{"formula": "hexagonal ZrB₂", "sg": "P6/mmm", "case": "AlB₂-type, uniaxial tension along [21̄1̄0], other stress components relaxed", "xc": "r²SCAN", "remark": "past the first instability in r2SCAN", "smallest boron–boron separation at maximum stress between atoms that were neighbours at zero strain [Å]": 1.72, "maximum B-B distance at maximum stress among pairs that are neighbors at zero strain [Å]": 2.22, "min. Zr-B distance at max. stress (neighbors defined at zero strain) [Å]": 2.51, "maximum Zr–B bond length at peak stress (bonds as defined in the unstrained crystal) [Å]": 2.74}